Computed values

δ-tungsten mononitride | r²SCAN | density of states within about 0.4 eV of the Fermi energy: 0.504 states/eV per atom
CaPt2Sb2 (space group No. 129) | MS-PBEl | density of states within about 0.4 eV of the Fermi energy: 0.456 states/eV per atom
Fe2In (space group No. 164) | PBEsol | density of states within about 0.4 eV of the Fermi energy: 0.562 states/eV per atom | spin polarization near the Fermi level: -25.16 % | maximum atom-resolved spin moment: 2.359 μB | magnetocrystalline anisotropy energy E_MCA (positive favors an easy axis): -0.045 meV/atom | uniaxial magnetocrystalline anisotropy constant K_u (positive for easy axis): -0.515 MJ/m³ | M_orb for the most magnetic atomic species: 0.059 μB
TiNbW2C3 (space group No. 8), (1,1) superlattice | PBEsol | density of states within about 0.4 eV of the Fermi energy: 0.322 states/eV per atom